Simulation summary

Calculations on a surface O atom (bonded to 3 Ti, and to Cl of the adsorbate; 0.5 Å below the adsorbate-free surface's top heavy atom) beside intact adsorbed ClF3 on bare (101) surface of anatase TiO2 (coverage 0.86 per nm²) with r²SCAN+rVV10 (remark: at best metastable, as a reacted form is lower) yield a smallest bond length d(O–Ti) of 2.05 Å, a d_max(O–Ti) of 2.11 Å and an O(surface)-Cl(adsorbate) bond distance of 2.03 Å.